hydroxylated monoclinic HfO2(-111), with 2.3 terminal OH, 2.3 bridging OH and 2.3 H2O per nm², F atom (bonded to Mo, and to Hf of the surface; accepting an H bond from O; F-Mo 2.12 Å, F-surface Hf 2.16 Å; one of 2 alike) of intact adsorbed MoF6, coverage 0.76 per nm² by r2SCAN ΔSCF on r2SCAN+rVV10 geometries (remark: not checked against measurements; a bond of the surface opens) → F 1s XPS chemical shift referenced to the F atom bonded to Mo in the free MoF₆ molecule -3.56 eV, initial-state component of the F 1s binding energy shift with respect to F bound to Mo in gaseous MoF₆ -2.37 eV, final-state contribution to the F 1s core-level shift relative to F bonded to Mo in gas-phase MoF₆ -1.19 eV
TMS-functionalized α-cristobalite SiO₂(101) with 2.4 O-TMS and 2.4 OH per nm², F atom (bonded to Si of the surface; one of 2 alike) of reacted ClF3 (split into CH3Cl (with CH3 from the slab, with no bond to the surface), CH3F (with CH3 from the slab, with no bond to the surface) and 2 × F (on Si)), surface coverage 0.61 nm⁻² by HSE06 ΔSCF on r2SCAN+rVV10 geometries (remark: not checked against measurements; one of several forms of this termination; other products may be lower) → F 1s binding energy shift with respect to the mean F bonded to Cl in the free ClF₃ molecule (3 atoms) -2.22 eV